DFT results

Compound; Space group; System; Functional; Remark; Result
KYS2; P63/mmc; -; GGA-PBEsol; -; "reciprocal of the direction-averaged inverse hole effective mass 0.660 m0; polycrystalline shear modulus in the Voigt-Reuss-Hill approximation 29.12 GPa; E_VRH 72.25 GPa; second-order elastic constant C11 92.91 GPa; second-order elastic constant C12 29.17 GPa"
monoclinic C2H3CuClN; No. 11; at the lattice parameters of C2H3AuClN; PBEsol+D3; -; calculated direct gap Eg,dir 3.038 eV
tetragonal CrCoFe6; No. 139; -; r²SCAN; doubtful; net magnetization 1.86 μB/atom
orthorhombic C2N2S3; No. 62; pressurized to 8 GPa; optPBE-vdW; -; average electron effective mass 0.67 m0
C2N2Te2; P212121; at 4 GPa; r2SCAN+D3(BJ); doubtful: two programs disagree under rev-vdW-DF2; reciprocal of the direction-averaged inverse hole effective mass 2.156 m0
orthorhombic YNiAl3; No. 62; -0.75% [010] uniaxial strain; LDA; -; near-Fermi-level density of states (DOS, window half-width ≈ 0.4 eV) 0.454 states/eV per atom
trigonal Zn3In3Si2TaO14; No. 150; -; MACE-MPA-0 (machine-learned potential); -; V/N 12.8 A^3/atom
monoclinic LuBiO4; No. 14; +0.5% [001] uniaxial strain; HSE; -; "unit cell dimension a 7.706 Å; lattice constant b 5.378 Å; unit-cell parameter c 7.703 Å; mass per unit volume 9.399 g/cm^3; mean nearest-neighbor separation 2.084 Å; minimum first-shell coordination distance d_min of Bi 2.034 Å"